Formula  Symmetry  Case  Functional  Remark  Result
La3Pt3Bi4  I-43d, No. 220  r2SCAN structure  LAK + Boltzmann transport with a constant relaxation time  the same calculation in r2SCAN missed its lab check on Hall coefficients for a constant mean free path; without dispersion, so weakly bound layers or chains may lie too far apart  low-field Hall coefficient R_0 at T = 295 K -18.4 ×10⁻¹⁰ m³/C
zinc telluride  F-43m, No. 216  interstitial Ta, in the growth that favours it most, with chemical potentials relative to the elements of 0 eV for Ta  r2SCAN+rVV10 with HSE06 band edges  a lower state may be missing; an unsure finite-size correction; not checked against measurements  ΔE_f(q = +4) with the Fermi energy at the VBM 2.57 eV; ΔE_f(q = +3) with the Fermi energy at the VBM 1.85 eV
amorphous InGaZnO4 (cooled at 3 K/ps)  -  Ga atom (bonded to 4 O; 3.21 Å from the defect) at interstitial H (charge -1; as a hydroxyl; nearest metals Ga at 2.4 Å, In at 2.7 Å, Ga at 2.7 Å, In at 2.9 Å and Ga at 3.2 Å)  LAK on r2SCAN geometries  such values missed their lab check; a learned potential made the glass; it may ionize in a larger cell; metals trap two of the electrons, and in HSE06 such forms are almost never as stable as charge +1  ⁷¹Ga C_Q 11.8 MHz
CHOH(a) → CH(a) + OH(a), RhAl(110), Al/Rh termination  -  -  rev-vdW-DF2  this method missed its lab check  activation barrier relative to the adsorbed reactant 0.32 eV
amorphous InGaZnO_x (In/Ga/Zn molar ratio 1/1/2)  -  O atom (bonded to 2 In and 2 Zn; 3.25 Å from the defect) at interstitial H (charge -1; as H on metal; nearest metals Zn at 1.7 Å, In at 2.1 Å, Zn at 2.3 Å, Ga at 2.6 Å and In at 3.2 Å)  LAK on r2SCAN geometries  such values missed their lab check; a learned potential made the glass; usually not the lowest form at this charge  NQCC C_Q for ¹⁷O -3.40 MHz
exchange reaction WCl5(g) + AlI3(g) → WCl4I(g) + AlClI2(g)  -  -  ωB97X-D3(BJ)  -  change in entropy from reactants to products at 298 K and 1 bar 16.2 J/(mol K); change in zero-point energy on reaction 0.2 kJ mol⁻¹
Si_Ti at the (113) twin boundary in C54 TiSi2  -  substituting on the most compressed Ti site, one antisite atom per 0.72 nm², with a the shortest axis and c the longest  DFT-r2SCAN  not checked against measurements; the antisite atom relaxes over 1 Å off that site  solute segregation energy, referenced to a substitutional site in bulk TiSi2 (negative values favour segregation) -1.06 eV
gaseous RhF6  -  name: rhodium hexafluoride  ωB97M-V//ωB97X-D3(BJ)  -  Rh 4d character of the excess-electron orbital in the relaxed anion 52 %; F 2p character of the excess-electron orbital in the relaxed anion 46 %; RMS radius of the excess-electron orbital in the relaxed anion 1.4 Å